Simulation summary

Crystal  Case  Theory  Remark  Initial-state Ga 1s core-level binding energy shift relative to the Ga average in the defect-free film [eV]  Initial-state Ga 1s core-level shift (CLS) from the same atom's binding energy in the pristine structure [eV]
amorphous-phase InGaZnO4  Ga atom (with a share of the trapped electrons; neighbours O at 1.84, 1.90 and 1.99 Å; nearest metal Zn at 2.51 Å; 1.69 Å from the defect) at an O vacancy (charge 0; the missing O was bonded to 1 In, 1 Ga and 2 Zn; nearest metals Ga at 1.7 Å, Zn at 1.8 Å, Zn at 2.3 Å, In at 2.4 Å and Zn at 3.2 Å)  r2SCAN meta-GGA  not checked against measurements; a learned potential made the glass; with the core hole its sign may differ  -0.28  -0.17